First-principles data

| Compound | Space group | Method | V/N [Å^3/atom] |
|---|---|---|---|
| Sc4GeSe3 | Cmmm | PET-OMAD-S (machine-learned potential) | 19.9 |